Nd6OsTe2 [P-62m, hexagonal], (10-10) face by r²SCAN => E_surf 0.59 J m⁻²
SmCu6In6 [Immm, orthorhombic], (121) face by r²SCAN => E_surf 1.12 J m⁻²
MgHg4Te5 [P3m1], (10-10) surface by r2SCAN+rVV10 => E_surf 0.26 J m⁻²
ordered Hg0.5Cd0.5S [P3m1, trigonal], (10-10) face by r2SCAN+rVV10 => E_surf 0.43 J m⁻²
Y4N3S [R-3m, rhombohedral], (01-18) face by r²SCAN => E_surf 1.00 J m⁻²
NaAg7Ga8Se8S8 [P1, triclinic], (2-10) face by r²SCAN => E_surf 0.40 J m⁻²
α-strontium metatantalate, (201) face by r2SCAN+rVV10 => E_surf 1.16 J m⁻²
Sr3AgO4 [Pm-3m, cubic], (310) face by r²SCAN (remark: perhaps lowered by a distortion) => E_surf 0.75 J m⁻²
Y3Pd2Ag3 [Cmcm, orthorhombic], (011) face by r2SCAN+rVV10 => E_surf 1.41 J m⁻²
Cs2ZrAs2 [Ibam, orthorhombic], (100) face by r²SCAN => E_surf 0.23 J m⁻²
V3Sn [Cmcm, orthorhombic], (010) face by r²SCAN => E_surf 1.42 J m⁻²
Cr3Si-type Nb3Rh, (111) face by r2SCAN+rVV10 => E_surf 2.95 J m⁻²
Na2Ti6O13 (disodium hexatitanate) [C2/m, monoclinic], (010) face by r²SCAN => E_surf 0.91 J m⁻²
MgAs2O4 [P4_2/mbc, tetragonal], (100) face by r²SCAN => E_surf 0.47 J m⁻²
Cu2ZnSiTeS3 [P1, triclinic], (011) face by r2SCAN+rVV10 => E_surf 0.57 J m⁻²
InGa2As3 [Cc], (010) surface by r2SCAN+rVV10 => E_surf 0.78 J m⁻²